Simulation summary

| Compound | Case | Method | Remark | ΔBE(Zn 2p) relative to the Zn mean in the defect-free film [eV] |
|---|---|---|---|---|
| amorphous InGaZnO4 (cooled at 270 K/ps) | Zn atom (neighbours O at 1.92, 1.94 and 2.03 Å; H at 1.59 Å; nearest metal Zn at 2.82 Å; 1.59 Å from the defect) at interstitial H (charge -1; as H on metal; nearest metals Zn at 1.6 Å, In at 1.8 Å, Zn at 3.0 Å, Ga at 3.2 Å and In at 3.3 Å) | HSE06 ΔSCF on r²SCAN geometries | not checked against measurements; a learned potential made the glass; usually not the lowest form at this charge; includes a lasting rearrangement of the glass; without the cell's charged background, about 0.2 eV higher per unit of positive charge | -0.75 |